F5 Mo1 Zn1 (C2/c)
functional: r2SCAN+U
nearest neighbours (Zn–F): 1.91 Å
nearest neighbours (Mo–F): 2.05 Å

As4 Ba1 Ni2 (I4/mmm)
functional: r²SCAN
nearest neighbours (Ni–As): 2.29 Å
nearest neighbours (Ba–As): 3.48 Å

Ag3 Pd1 Zn6 (P21/m)
functional: r²SCAN
nearest neighbours (Pd–Zn): 2.61 Å
nearest neighbours (Zn–Zn): 2.66 Å
nearest neighbours (Ag–Zn): 2.69 Å

Pr2Zn5Pb (Cmcm)
functional: r²SCAN
nearest neighbours (Zn–Zn): 2.54 Å
nearest neighbours (Zn–Pb): 2.72 Å
nearest neighbours (Pr–Zn): 3.12 Å

Ho1 K2 O6 Pu1 (Fm-3m)
functional: r²SCAN
nearest neighbours (Pu–O): 2.00 Å
nearest neighbours (Ho–O): 2.23 Å
nearest neighbours (K–O): 2.99 Å

Ca1 Cu8 Sn3 (P3m1)
functional: r²SCAN
nearest neighbours (Cu–Cu): 2.50 Å
nearest neighbours (Cu–Sn): 2.91 Å
nearest neighbours (Ca–Cu): 2.99 Å

Ba1 Cl6 Rb1 Y1 (P-31c)
functional: r2SCAN+rVV10
nearest neighbours (Y–Cl): 2.64 Å
nearest neighbours (Ba–Cl): 3.07 Å
nearest neighbours (Rb–Cl): 3.24 Å

Ce1 Eu1 Ge4 Pt2 (Amm2)
functional: r²SCAN
nearest neighbours (Pt–Ge): 2.45 Å
nearest neighbours (Ce–Ge): 3.26 Å
nearest neighbours (Eu–Ge): 3.29 Å

Eu1 Np1 O4 (C2/c)
functional: r2SCAN+U
nearest neighbours (Np–O): 2.00 Å
nearest neighbours (Eu–O): 2.36 Å

Ni1 Si2 (Cmce)
functional: r²SCAN
nearest neighbours (Ni–Si): 2.32 Å

Cl1 O2 Sr1 Tl1 (P21/m)
functional: r²SCAN
nearest neighbours (Tl–O): 2.02 Å
nearest neighbours (Sr–O): 2.46 Å
nearest neighbours (Tl–Cl): 2.84 Å

Ac2 Na3 Nd1 Te6 (C2/m)
functional: r2SCAN+rVV10
nearest neighbours (Nd–Te): 3.20 Å
nearest neighbours (Na–Te): 3.24 Å
nearest neighbours (Ac–Te): 3.29 Å